First-principles data

Within rVV10, a neutral As vacancy (VAs) (site 1 of 2) in AsTe$_2$ (P2$_1$, monoclinic) (periodic cell with 36 atoms) is found to have a mean density of states in a window of roughly ±0.4 eV centred on E$_F$ of 0.463 states/eV per atom.
Within GGA-PBEsol, a neutral H interstitial defect ($\mathrm{H_{i}}$) in Al$_2$AuMg$_8$ (Immm, orthorhombic) (periodic cell with 44 atoms) is found to have a mean density of states in a window of roughly ±0.4 eV centred on E$_F$ of 0.349 states/eV per atom.
Within r²SCAN, Ru$_7$Nb$_6$Ta (C2/m, monoclinic) is found to have a mean density of states in a window of roughly ±0.4 eV centred on E$_F$ of 0.471 states/eV per atom.
Within r²SCAN+rVV10+SOC, a substitutional Ti impurity at the Zr site (TiZr) (site 1 of 2) in Co$_3$ZrB$_2$ (R$\bar{3}$m, rhombohedral) (1/6 substitution) is found to have a mean density of states in a window of roughly ±0.4 eV centred on E$_F$ of 0.508 states/eV per atom.
GaPtMo$_6$ (Pm$\bar{3}$, cubic) was studied in optB88-vdW (remark: doubtful: the average over energy may be far from the value at the Fermi level itself, and can even change the other way), where its mean density of states in a window of roughly ±0.4 eV centred on E$_F$ equals 0.715 states/eV per atom.
Within r²SCAN, a substitutional C impurity at the S site (CS) in 1T-niobium disulfide (P$\bar{3}$m1, trigonal) (5.56% C-doped) is found to have a mean density of states in a window of roughly ±0.4 eV centred on E$_F$ of 0.473 states/eV per atom.
Ag$_3$SiTe$_4$ (I$\bar{4}$2m, tetragonal) was studied in HSE, where its mean density of states in a window of roughly ±0.4 eV centred on E$_F$ equals 0.472 states/eV per atom.
Within HSE, a neutral Ni vacancy in Pt2NiCu5 (Pbam) (32-atom cell) is found to have a mean density of states in a window of roughly ±0.4 eV centred on E$_F$ of 0.340 states/eV per atom.